Calculated properties

Within r²SCAN, In3Lu (Pm-3m) is found to have a ν_VRH of 0.306, an aggregate compressional wave velocity VP of 3.301 km s⁻¹, a transverse wave speed cT in a polycrystalline solid of 1.745 km s⁻¹ and a Debye characteristic temperature from elastic data of 202.1 K. Experimentally, it has a Debye temperature of 151 K (single crystal, Grüneisen-Bloch fit to resistivity).